At the r2SCAN-D4//ωB97X-D3(BJ) level, gaseous AlBrI (name: bromoiodoaluminium) (remark: not checked against measurements) shows an ionization energy without geometry relaxation of 8.29 eV, an E(neutral) − E(anion) with both at the neutral equilibrium geometry of 1.72 eV, an adiabatic electron affinity (AEA) of 2.33 eV and a vertical detachment energy of the anion of 2.76 eV.